Formula, Case, Theory, Remark, Result
amorphous phase of InGaZnO4 (3 K/ps quench), "O atom (bonded to 2 In, 1 Ga and 1 Zn; 3.95 Å from the defect) at interstitial H (charge -1; as H on metal; nearest metals Zn at 1.7 Å, In at 1.8 Å, In at 2.8 Å, Ga at 3.3 Å and Zn at 3.5 Å)", HSE06 on r²SCAN geometries, such values missed their lab check; a learned potential made the glass; usually not the lowest form at this charge, ¹⁷O C_Q -3.05 MHz
"amorphous multicomponent oxide with In, Ga and Zn cations in a mole ratio of 3:1:1", "O atom (bonded to 4 In; 2.69 Å from the defect) at an O vacancy (charge 0; the missing O was bonded to 2 In and 1 Zn; nearest metals In at 1.7 Å, Zn at 1.8 Å, In at 1.9 Å, In at 3.3 Å and Zn at 3.3 Å)", r2SCAN meta-GGA, such values missed their lab check; a learned potential made the glass; it may ionize in a larger cell; includes a lasting rearrangement of the glass, ¹⁷O C_Q 2.39 MHz; EFG tensor asymmetry 0.39
"amorphous multicomponent oxide with In, Ga and Zn cations in a mole ratio of 4:2:3", "O atom (bonded to 3 In; 3.15 Å from the defect) at an O vacancy holding one H (charge -1; as H on metal; the missing O was bonded to 2 In and 1 Zn; nearest metals In at 1.7 Å, In at 2.1 Å, Zn at 2.1 Å, In at 3.4 Å and In at 3.5 Å)", HSE06 on r²SCAN geometries, "such values missed their lab check; a learned potential made the glass; metals trap two of the electrons, and in HSE06 such forms are almost never as stable as charge +1; the sign means little, as η is near 1", ¹⁷O C_Q 3.45 MHz
"amorphous multicomponent oxide with In, Ga and Zn cations in a mole ratio of 1:2:1", "O atom (bonded to 2 Ga and 1 Zn; to 1 In and 2 Ga without the defect; 3.81 Å from the defect) at an O vacancy (charge +2; the missing O was bonded to 2 In and 1 Ga; nearest metals Ga at 2.0 Å, In at 2.0 Å, In at 2.9 Å, In at 3.4 Å and Ga at 3.5 Å)", LAK on r²SCAN geometries, such values missed their lab check; a learned potential made the glass; includes a lasting rearrangement of the glass, ¹⁷O C_Q 3.51 MHz
amorphous In-Ga-Zn oxide (In:Ga:Zn = 3:1:2), "O atom (bonded to 2 In and 2 Zn; 3.76 Å from the defect) at an O vacancy holding one H (charge -1; as H on metal; the missing O was bonded to 3 In; nearest metals In at 1.5 Å, In at 2.2 Å, Ga at 2.5 Å, In at 2.7 Å and In at 3.5 Å)", r2SCAN meta-GGA, "such values missed their lab check; a learned potential made the glass; it may ionize in a larger cell; metals trap two of the electrons, and in HSE06 such forms are almost never as stable as charge +1; includes a lasting rearrangement of the glass", ¹⁷O C_Q -2.50 MHz; EFG tensor asymmetry 0.87
amorphous In-Ga-Zn oxide (In:Ga:Zn = 4:1:1), "O atom (bonded to 3 In; 3.98 Å from the defect) at interstitial H (charge -1; as a hydroxyl; nearest metals In at 2.4 Å, In at 2.4 Å, In at 2.5 Å, In at 2.9 Å and Ga at 3.0 Å)", r2SCAN meta-GGA, "such values missed their lab check; a learned potential made the glass; metals trap two of the electrons, and in HSE06 such forms are almost never as stable as charge +1; includes a lasting rearrangement of the glass", ¹⁷O C_Q 4.65 MHz; EFG tensor asymmetry 0.05